Computed values

According to PBE, SrLaSi4 [P2/c] has a density of states within about 0.4 eV of the Fermi energy of 0.374 states/eV per atom. At the PW91 level, the (10-10) face of Ru (elemental ruthenium) (7.1 Å slab) (remark: doubtful: it includes the strain energy of another functional's geometry) shows a γ_surf of 2.93 J/m^2. According to PET-OMat-S+D3(BJ) (machine-learned potential), a 2D form of 2H-WSSe [P63mc] (1 layer thick) has a formation enthalpy of -0.65 eV per atom. At the PBEsol level, CoNiAl2 [P21] shows a formation enthalpy of -0.54 eV per atom. According to PET-OMat-S (machine-learned potential), a neutral Hf vacancy (site 1 of 2) in Hf3ZrN4 [Cm] (40-atom cell, from the pure elements) has an energy of formation of 3.53 eV. At the PBEsol level, a (111) film of Cu (about 10 Å thick) shows an a-axis length of 2.530 Å, a mean nearest-neighbor separation of 2.519 Å and a height difference Δz between the highest and lowest atoms of 8.217 Å. According to r²SCAN, a B_Si center (site 5 of 5) in SiSn [Cm] (site fraction 1/15) (remark: doubtful) has an energy of substitution of 1.01 eV. According to PBE, a 2D form of CrCl3 (chromic chloride) has a calculated width of the largest electronic gap close to EF of 1.780 eV and a calculated HOMO-LUMO energy gap ΔEHL of 1.780 eV.